Computed values

According to PET-OMat-S (machine-learned potential), BiMn2SbO6 in R3 (+1.5% biaxial strain in the (0001) plane) has a V/N of 13.4 Å³/atom.